BaGaIrZn$_2$ (space group P4/mmm, no. 123) was studied in r²SCAN, where its ratio of absorption cross-section to particle volume for a small sphere suspended in water at wavelengths of 400 to 700 nm equals 8.2 μm²/μm³ and its ratio of absorption cross-section to particle volume for a small sphere suspended in water at wavelengths of 700 to 1350 nm equals 3.1 μm²/μm³. CGeTa$_2$ (space group R3m, no. 160) was studied in r²SCAN, where its ratio of absorption cross-section to particle volume for a small sphere suspended in water at wavelengths of 400 to 700 nm equals 13 μm²/μm³ and its ratio of absorption cross-section to particle volume for a small sphere suspended in water at wavelengths of 700 to 1350 nm equals 4.8 μm²/μm³. Within r²SCAN, URu4B4 (space group I41/acd) is found to have a ratio of absorption cross-section to particle volume for a small sphere suspended in water at wavelengths of 400 to 700 nm of 9.8 μm²/μm³ and a ratio of absorption cross-section to particle volume for a small sphere suspended in water at wavelengths of 700 to 1350 nm of 2.7 μm²/μm³. Within r²SCAN, GaPt$_2$Sn$_3$Sr$_2$ (space group Cm, no. 8) is found to have a ratio of absorption cross-section to particle volume for a small sphere suspended in water at wavelengths of 400 to 700 nm of 18 μm²/μm³ and a ratio of absorption cross-section to particle volume for a small sphere suspended in water at wavelengths of 700 to 1350 nm of 7.9 μm²/μm³.